Calculated properties

[DFT (r2SCAN)] amorphous InGaZnO4 of low density (5.53 g/cm³), In atom (bonded to 5 O; to 6 O without the defect; 2.44 Å from the defect) at an O vacancy holding one H (charge +1; as H on metal; the missing O was bonded to 3 In and 1 Ga; nearest metals Ga at 1.9 Å, In at 2.2 Å, In at 2.4 Å, In at 2.6 Å and Zn at 3.3 Å) (remark: such values missed their lab check, which had only other elements; a learned potential made the glass; includes a lasting rearrangement of the glass): QCC C_Q for In-115 = -227 MHz, EFG asymmetry parameter η = 0.49